DFT results

ωB97X-D3(BJ) run on gaseous Mo(CO)4(PH3)⁻, doublet, anion of: tetracarbonyl(phosphine)molybdenum finished: largest C-Mo-P angle = 178 degrees
PBEsol run on Ru self-diffusion along the Σ7 (0001) twist grain boundary in hcp Ru (remark: the same calculation in r2SCAN missed its lab check) finished: migration barrier of the Ru vacancy (along [3-1-20]) = 1.66 eV, migration barrier of the Ru vacancy (along [-15-40]) = 1.66 eV, migration barrier of the Ru self-interstitial (along [3-1-20]) = 0.44 eV, migration barrier of the Ru self-interstitial (along [-15-40]) = 0.44 eV
PBE0-D3(BJ)/SMD//B3LYP-D4 run on aqueous cleavage of the Hf-N bond of Hf(NH2)3-NHHf(NH2)3 (a cluster model of a nitrogen-rich nitride of Hf) by HCl, explicit solvation by 3 extra waters, 1 molar etchant in preassociated form, bond from metal to entering group formed first (remark: this method missed its lab check; includes the metal's uptake of water; the metal may hold too few waters; forms with a further bridge, which can be much lower, were left out) finished: Gibbs energy of the reactant complex relative to the separated reactants (25 °C) = -408.9 kJ/mol, Gibbs energy of the intermediate relative to the separated reactants (with the bond whole and a new group other than water on the metal, 25 °C) = -428.2 kJ/mol, Gibbs energy of the product complex relative to the separated reactants (25 °C) = -382.9 kJ/mol
HSE06 on r²SCAN+rVV10 geometries run on Zr-doped wurtzite AlN with Zr on 18.8% of cation sites and charge-compensating vacancies on 6.25% of cation sites, zero external stress, random alloy modelled by one Al36Zr9N48 SQS (remark: this method missed its lab check) finished: calculated band gap (counting any defect levels) = 3.52 eV
HSE06 on r²SCAN+rVV10 geometries run on Hf0.5Zr0.5O2 in the tetragonal P42/nmc structure with Mn replacing 3.12% of the cations, charge-balanced by vacancies on 1.56% of the O sites, zero external stress, random alloy modelled by one Zr16Hf15MnO63 SQS (remark: the same calculation in r2SCAN+rVV10 missed its lab check) finished: energy relative to the polar Pca21 phase = 40.1 meV per formula unit
r2SCAN run on indium gallium oxide (amorphous, 1 In per 1 Ga), metal with a share of the trapped electrons at an O vacancy holding one H (charge -1; with two electrons trapped on metals) (remark: such values missed their lab check, which had only other elements; a learned potential made the glass; some sites may ionize in a larger cell; most sites are probably less stable than at charge +1) finished: size of the quadrupole coupling C_Q of ¹¹⁵In (mean over 13 sites where that is In) = 287 MHz, size of the quadrupole coupling C_Q of ¹¹⁵In (lowest of 13 sites where that is In) = 122 MHz, size of the quadrupole coupling C_Q of ¹¹⁵In (highest of 13 sites where that is In) = 503 MHz, scatter (1σ) of the size of the quadrupole coupling C_Q of ¹¹⁵In (over 13 sites where that is In) = 112 MHz, size of the quadrupole coupling C_Q of ¹¹⁵In (mean over the 4 sites where it's bonded to 4 O) = 264 MHz, size of the quadrupole coupling C_Q of ¹¹⁵In (mean over the 4 sites where it's bonded to 5 O) = 191 MHz
HSE06 run on monoclinic zirconium(IV) oxide, Cr replacing Zr (Cr_Zr), total magnetic moment 0 μB for q = +2 and 1 μB for q = +1 (remark: the same atoms are lower as another defect; the spin is unsure; a lower electronic state was found; such energies were too low in their lab check) finished: vertical emission energy if radiative (electron capture at charge +2) = 3.57 eV
HSE06-D3(BJ)//r²SCAN+rVV10 run on α-cristobalite SiO2(101) with 4.9 single silanols per nm², reaction O-AlMe2* + H2O → O-AlMe(OH)* + CH4 (co-reactant's ligand exchange; following O-H* + AlMe3 → O-AlMe2* + CH4; the grafted Al is bonded to one O and one OH of the surface), 1.63 nm² cell (remark: r2SCAN+rVV10 missed its lab check on barriers) finished: activation barrier (from the adsorbed state) = 0.85 eV, transition-state energy (relative to the separated reactants) = -0.10 eV, reverse barrier (from the adsorbed products) = 1.05 eV
ωB97X-D3(BJ) run on intermediate species in the vapor-phase ligand exchange of Ga(CH3)3 with AlI3 producing Ga(CH3)2I and Al(CH3)I2, singlet, both breaking and forming bonds present finished: Al-C distance (bond that the reaction forms) = 2.04 Å, Al-C Mayer bond order (bond that the reaction forms) = 0.83
ωB97M-V//ωB97X-D3(BJ) run on NH2⁻ + AlCl fragmentation channel of gas-phase AlCl(NH2)⁻ (remark: not checked against measurements) finished: dissociation energy at 0 K = 3.42 eV
harmonic transition-state theory on rev-vdW-DF2 run on the reaction Mo(NH)(PF3)2* → Mo(PF3)2* + NH* on Mo/N-terminated β-Mo2N(001) (remark: this method missed its lab check on barriers) finished: log10 of the forward rate constant in s⁻¹ (200 °C) = 8.3, log10 of the forward rate constant in s⁻¹ (300 °C) = 9.1, log10 of the forward rate constant in s⁻¹ (400 °C) = 9.8, log10 of the backward rate constant in s⁻¹ (300 °C, per site at unit coverages) = 8.1
r2SCAN run on H interstitial in amorphous In-Ga-Zn-O (In:Ga:Zn = 1:1:4), two H–Zn bonds (1.73 Å, 2.02 Å), first O neighbour of H at 2.45 Å, defect in the 0 charge state (remark: a learned potential made the glass) finished: Bader charge of H = -0.16 e
scalar-relativistic LDA run on an isolated pair of neutral Os and Au atoms, lowest electronic state found, head-on collision, by centre-of-mass energy (remark: not checked against measurements; lacks spin-orbit coupling, which matters here) finished: distance of closest approach (at 1 eV) = 1.913 Å, distance of closest approach (at 3 eV) = 1.844 Å, distance of closest approach (at 10 eV) = 1.691 Å, distance of closest approach (at 30 eV) = 1.492 Å, distance of closest approach (at 100 eV) = 1.243 Å
r²SCAN + Boltzmann transport run on half-Heusler BiMgNi (remark: this method missed its lab check) finished: electron mean free path at 295 K, as ρλ over the phonon-limited resistivity = 11.3 nm, current-weighted electron mean free path at 295 K = 11.8 nm
r2SCAN run on Si vacancy with added 2 H near the interface of SiO2 on Si(001) (model 3), 3.4 angstroms inside the silicon from interface 1 (remark: one site in one model; a nearby site is lower; a lower state of another sort isn't counted; includes a wider rearrangement of the stack; not checked against measurements) finished: binding energy (positive if bound) relative to 2 free H atoms (charge 0 before and after) = 6.00 eV, binding energy (positive if bound) relative to 2 free H atoms (Fermi level at the VBM of Si) = 6.00 eV, binding energy (positive if bound) relative to 2 free H atoms (Fermi level at mid-gap of Si) = 6.00 eV
r²SCAN+rVV10//rev-vdW-DF2 run on reaction Mo(acac)* → Mo(CH3C(O)CHC(CH2)O)* + H* on Mo(111), acac: acetylacetonate (remark: the same calculation in rev-vdW-DF2 missed its lab check) finished: activation barrier from the adsorbed reactant = 0.44 eV
transition-state theory on CCSD(T)//PBE0-D3(BJ) run on the gas-phase reaction WF4 + NH3 → WF3(NH2) + HF (remark: not checked against measurements; the barrier from the reactants' complex may be much higher) finished: log10 of the rate per molecule in s⁻¹ under 100 Pa of the co-reactant (200 °C) = -4.6, log10 of the rate per molecule in s⁻¹ under 100 Pa of the co-reactant (300 °C) = -3.3, log10 of the rate per molecule in s⁻¹ under 100 Pa of the co-reactant (400 °C) = -2.3
LC-ωPBE-D3(BJ)/SMD//B3LYP-D4 run on Si–N bond cleavage by HF together with H3O⁺ in the silicon nitride cluster model Si(NH2)F2-N(SiH3)2 in aqueous solution, extra explicit H2O: 3, etchant: 1 mol/L, preassociated, mechanism: associative (remark: this method missed its lab check; probably overstates the barrier, as another protonated group would leave first; ωB97M-V's Si-N barriers are far below those from measured etch rates) finished: Gibbs energy barrier at 25 °C (largest rise from the reactants or any minimum reached first) = 36.8 kJ/mol, log10 of the Eyring rate per bond in s⁻¹ (25 °C, 1 mol/L of preassociated etchant) = 6.3
harmonic transition-state theory on rev-vdW-DF2 run on CH3OH* -> CH2OH* + H* on IrSi(011) with Si termination, in the b < a < c setting (remark: this method missed its lab check on barriers) finished: log10 of the forward rate constant in s⁻¹ (200 °C) = -2.2, log10 of the forward rate constant in s⁻¹ (300 °C) = 0.2, log10 of the forward rate constant in s⁻¹ (400 °C) = 2.0, log10 of the backward rate constant in s⁻¹ (300 °C, per site at unit coverages) = 2.4, log10 of the reaction probability per collision from the gas (300 °C) = -8.1
HSE06-D3//r²SCAN+rVV10 run on AlCl3 adsorbed on a bare anatase TiO2(001) slab, undissociated, 0.78 molecules/nm² (remark: not checked against measurements; partly dissociated, with a bond stretched by over 18%; the real surface's reconstruction is left out; a bond of the surface opens) finished: adsorption energy (against half a free Al2Cl6 molecule) = -4.11 eV
r²SCAN+rVV10//rev-vdW-DF2 run on reaction Al(C2H5)2(Cp)* → Al(C2H5)2* + (Cp)* on Al/Co-terminated CoAl(110) (remark: this method puts whole depositions too far uphill; the slab's lower magnetic state isn't used) finished: reaction energy (each species adsorbed separately) = 0.33 eV
LAK on r²SCAN geometries run on InGaZnO4 quenched into the amorphous state at 270 K ps⁻¹, Ga atom (bonded to 4 O at 1.82 to 1.89 Å) (the 2nd highest in coupling of 3 such), undefected host, quenched structure no. 6 (remark: such values missed their lab check; a learned potential made the glass) finished: quadrupole coupling C_Q of ⁷¹Ga = 18.5 MHz
ωB97M(2)//PBE0-D3(BJ) run on the gas-phase reaction Ir(iPr-amd)(C2H4)2 + NH3 → Ir(NH2)(C2H4)2 + HiPr-amd, iPr-amd: N,N'-diisopropylacetamidinato (remark: not checked against measurements) finished: reaction enthalpy at 298 K = 155.4 kJ/mol
RPBE//r²SCAN+rVV10 run on H-covered InN(0001)-2×2 with N adatoms, reaction H* + H* → H2(g) (recombinative desorption) at an adatom and the nearest rest atom (N-H and In-H), 1.30 nm² cell (remark: r2SCAN+rVV10 missed its lab check on barriers) finished: activation barrier = 2.54 eV, reverse barrier (from the adsorbed products) = 0.38 eV
LDA run on wurtzite GaN with Sc on 16.7% of the cation sites, stress-free, one quasi-random Ga40Sc8N48 cell (remark: the same calculation in r2SCAN+rVV10 missed its lab check) finished: optical permittivity perpendicular to c = 5.92, optical permittivity along c = 6.10
r2SCAN run on cubic yttrium sesquioxide [No. 206], Ga at an interstitial site (Ga_i), most stable configuration on the diffusion path (remark: a rival form or path lies close; not checked against measurements) finished: lowest principal value of the elastic dipole (positive if it expands the crystal) (charge +1, Fermi level at the valence band top) = 6.1 eV, middle principal value of the elastic dipole (positive if it expands the crystal) (charge +1, Fermi level at the valence band top) = 6.1 eV, highest principal value of the elastic dipole (positive if it expands the crystal) (charge +1, Fermi level at the valence band top) = 17.5 eV
r2SCAN run on a-Ga2O3, O atom (neighbours Ga at 1.83 Å (which has 4 O), Ga at 1.84 Å (4 O), Ga at 1.86 Å (4 O); 2.45 Å from the defect) at an O vacancy holding one H (charge +1; as H on metal; the missing O was bonded to 3 Ga; nearest metals Ga at 1.8 Å, Ga at 1.8 Å, Ga at 2.6 Å, Ga at 3.1 Å and Ga at 3.4 Å) (remark: such values missed their lab check; a learned potential made the glass) finished: quadrupole coupling C_Q of ¹⁷O = 6.16 MHz, field-gradient asymmetry η = 0.48
optB88-vdW//rev-vdW-DF2 run on SiCl adsorbed on Ir(111), slab area 1.03 × 10⁻¹⁴ cm² per cell finished: mean formation energy per adsorbate (1.0 per nm², against SiH4(g), HCl(g) and H2(g)) = -2.97 eV, mean formation energy per adsorbate (1.9 per nm², against SiH4(g), HCl(g) and H2(g)) = -2.95 eV, mean formation energy per adsorbate (2.9 per nm², against SiH4(g), HCl(g) and H2(g)) = -2.93 eV, mean formation energy per adsorbate (3.9 per nm², against SiH4(g), HCl(g) and H2(g)) = -2.90 eV, mean formation energy per adsorbate (4.8 per nm², against SiH4(g), HCl(g) and H2(g)) = -2.88 eV, mean formation energy per adsorbate (6.8 per nm², against SiH4(g), HCl(g) and H2(g)) = -2.81 eV
harmonic free energies on optB88-vdW//rev-vdW-DF2 run on atomic N overlayer on the Hf-N co-terminated (100) face of HfN, slab area 1.03 × 10⁻¹⁴ cm² per cell (remark: not checked against measurements; rough, and ignores reactions) finished: equilibrium coverage (200 °C, under 10 Pa of N2) = 0.0 per nm², equilibrium coverage (300 °C, under 10 Pa of N2) = 0.0 per nm², equilibrium coverage (400 °C, under 10 Pa of N2) = 0.0 per nm²
rev-vdW-DF2 run on reaction RhCp(CO)2(g) + SiHCl3(g) + 3/2 H2(g) → RhSi(s) + CpH(g) + 2 CO(g) + 3 HCl(g) (remark: this method missed its lab check, putting depositions too far uphill) finished: electronic reaction energy = 1.97 eV, reaction free energy with each gas at 1 bar (200 °C) = 0.22 eV, reaction free energy with each gas at 1 bar (300 °C) = -0.13 eV, reaction free energy with each gas at 1 bar (400 °C) = -0.48 eV
r²SCAN + T-matrix and Boltzmann transport run on BN [F-43m], Cu on B's site, charge -2, no free-carrier scattering, 1e20 defects/cm³ (remark: this method missed its lab check on dopants that give free carriers; the defect's scattering is probably a little low) finished: mean phonon-defect scattering rate from the force-constant change alone (3 THz) = 0.090 ns⁻¹, mean phonon-defect scattering rate from the force-constant change alone (4 THz) = 0.29 ns⁻¹, mean phonon-defect scattering rate from the force-constant change alone (6 THz) = 1.7 ns⁻¹, mean phonon-defect scattering rate from the force-constant change alone (8 THz) = 7.2 ns⁻¹, mean phonon-defect scattering rate from the force-constant change alone (12 THz) = 150 ns⁻¹, mean phonon-defect scattering rate from the force-constant change alone (16 THz) = 160 ns⁻¹
optB86b-vdW on r²SCAN geometries run on tungsten silicide [No. 139], Ta replacing Si (Ta_Si), chemical potentials bounded by the elemental phases or spontaneous vacancy formation, competing compounds not considered (remark: not checked against measurements; may not be converged with the cell's size) finished: solution energy (W-rich, Ta from bulk Ta) = 2.01 eV, solution energy (Si-rich, Ta from bulk Ta) = 2.47 eV